barium gold arsenide (BaAuAs₂) (Cmcm) by r²SCAN+rVV10 → real part of the dielectric function at 633 nm 2.8, imaginary relative permittivity (2nk) at 633 nm 7.2
erbium ruthenium germanide (Er₂Ru₃Ge₅) (Ibam) by r2SCAN → real part of the dielectric function at 633 nm 11, imaginary relative permittivity (2nk) at 633 nm 15
EuCaPBr (R3m) by r²SCAN+rVV10 → real part of the dielectric function at 633 nm 7.0, imaginary relative permittivity (2nk) at 633 nm 1.3
strontium magnesium palladium arsenide (Sr₂MgPd₃As₄) (P-4m2) by r2SCAN → real part of the dielectric function at 633 nm -3.0, imaginary relative permittivity (2nk) at 633 nm 5.6
Sr₂Rh₂Ga intermetallic (C2/c) by r2SCAN → real part of the dielectric function at 633 nm 1.8, imaginary relative permittivity (2nk) at 633 nm 19
zirconium nickel silicide (ZrNi₂Si₂) (I4/mmm) by r2SCAN → real part of the dielectric function at 633 nm 4.3, imaginary relative permittivity (2nk) at 633 nm 15
CaPtCuAl₅ intermetallic (Imm2) by r2SCAN → real part of the dielectric function at 633 nm 2.2, imaginary relative permittivity (2nk) at 633 nm 27
GaY₈P₃Se₄ (R-3m) by r2SCAN → real part of the dielectric function at 633 nm 2.6, imaginary relative permittivity (2nk) at 633 nm 4.9
BaMg11Al (C2/m) by r2SCAN → real part of the dielectric function at 633 nm -25, imaginary relative permittivity (2nk) at 633 nm 18
WFeCo (Imma) by r2SCAN → real part of the dielectric function at 633 nm 3.3, imaginary relative permittivity (2nk) at 633 nm 26
Pt₅Zn₂Al intermetallic (Pbam) by r2SCAN → real part of the dielectric function at 633 nm -12, imaginary relative permittivity (2nk) at 633 nm 26
elemental bismuth-V by r²SCAN+rVV10 → real part of the dielectric function at 633 nm -28, imaginary relative permittivity (2nk) at 633 nm 20
scandium magnesium boride (ScMgB₄) (P6/mmm) by r2SCAN → real part of the dielectric function at 633 nm 4.5, imaginary relative permittivity (2nk) at 633 nm 9.7
HoAgPb intermetallic (P6₃mc) by r2SCAN → real part of the dielectric function at 633 nm 9.3, imaginary relative permittivity (2nk) at 633 nm 31
BaFeGa₃ intermetallic (Pm-3m) by r2SCAN → real part of the dielectric function at 633 nm 5.5, imaginary relative permittivity (2nk) at 633 nm 29
Pd5Bi2Sb2 (C2/m) by r2SCAN → real part of the dielectric function at 633 nm -8.0, imaginary relative permittivity (2nk) at 633 nm 22